Simulation summary

| Formula | Space group | Case | Theory | Remark | Result |
|---|---|---|---|---|---|
| BN | F-43m | C_B-C_N pair, most stable configuration of each charge state | r2SCAN | not checked against measurements | relaxation volume for q = +1, EF at the VBM 0.6 Å3; relaxation volume of the defect with charge +1, electron chemical potential at the CBM 1.1 Å3; minimum dE_f/dε over defect orientations for biaxial tensile strain in the (001) plane, q = +1, EF at the VBM -56 meV/%; (dE_f/dε_∥)_max over orientations, (001) biaxial strain, tension positive, q = +1, EF = E_VBM -5 meV/%; minimum ∂E_form/∂ε over orientations, uniaxial tension along [110] with lateral relaxation, charge state +1, Fermi level at Ev -33 meV/%; maximum strain derivative of the defect formation energy over orientations, uniaxial tension along [110], charge state +1, Fermi level at the VBM 12 meV/% |
| polar orthorhombic (Pca21) HfO2 with Ho on 6.25% of the cation sites and compensating vacancies on 1.56% of the O sites | - | unstressed, one Hf30Ho2O63 SQS, uniform polarization inversion, SA-type oxygen displacement across the cation planes, Pbcm structure on the path | r2SCAN+rVV10 | 4f levels left out | transition-state cell volume normalised by the number of cation sites 32.75 Å3; calculated bandgap (at the transition state) 3.7 eV |
| amorphous In-Ga-Zn oxide (In:Ga:Zn = 2:1:3) | - | In atom (neighbours O at 2.20, 2.20, 2.24, 2.28 and 2.37 Å; nearest metal Zn at 2.99 Å; 2.13 Å from the defect) with the most spin in its sphere at an O vacancy with one H 2.9 Å away (charge 0; as H on metal; the missing O was bonded to 3 In; the metals nearest to the vacant site are In at 2.1 Å, In at 2.5 Å, In at 2.6 Å, Ga at 2.7 Å and Ga at 3.1 Å) | LAK on r2SCAN geometries | a learned potential made the glass; the structure isn't a minimum in HSE06; it may ionize in a larger cell; this form is never the stable one in HSE06 | s contribution to the local spin moment in the PAW sphere 0.161 electrons; p-orbital spin population in the atom's PAW sphere 0.074 electrons; d component of the site-projected spin magnetisation (PAW sphere) -0.001 electrons |
| Ga substituting for Si near the SiO2/GaN interfaces on both polar faces | - | 3.5 Å into amorphous SiO2 from interface 1 (Ga face, (0001), of GaN), site bonded to 4 O | HSE06 | one site in one model; this method missed its lab check | isotropic O-17 hyperfine coupling constant of the atom with the largest spin density, charge state 0 -51.5 MHz |